With r²SCAN+rVV10, we obtain for the added Hf atom (originally bonded to 6 F) carrying 4 acac (the surface has 4 F fewer) on HfF$_4$(100) plus one HfF$_4$ unit (lateral cell area of 1.52 nm²) (remark: a state may be metastable; crowded by its periodic images) a Bader charge of the Hf atom of 2.81 e, a total Bader charge of the ligands of -2.51 e, an outward displacement of the Hf atom of 1.57 Å, a length of the Hf atom's shortest bond to the surface of 2.16 Å and a number of the Hf atom's remaining bonds to the surface of 1.
With r²SCAN+rVV10, we obtain for a top Hf atom (originally bonded to 4 O and 3 Cl) carrying 1 H (the surface has 1 Cl fewer) on chlorinated monoclinic HfO2(-111), with 9.2 Cl per nm² (1.31 nm² cell) (remark: includes the strain of a crowded layer) a Bader charge of the Hf atom of 2.63 e, an outward displacement of the Hf atom of -0.04 Å, a length of the Hf atom's shortest bond to the surface of 2.06 Å and a number of the Hf atom's remaining bonds to the surface of 7.
With r²SCAN+rVV10, we obtain for a top Hf atom (originally bonded to already come out onto the surface, 6.3 Å from its site, and has 6 F) carrying 1 HCOO (the surface has 1 F fewer) on surface-fluorinated monoclinic HfO$_2$($\bar{1}$11) (F coverage: 18.3 atoms/nm²) (restructured surface, 1.31 nm² supercell) (remark: the surface has many rebuilt forms, and lower ones may exist; the surface is metastable, as it has a lower form) a Bader charge of the Hf atom of 2.86 e, a total Bader charge of the ligands of -0.66 e, an outward displacement of the Hf atom of -0.33 Å, a length of the Hf atom's shortest bond to the surface of 2.11 Å and a number of the Hf atom's remaining bonds to the surface of 3.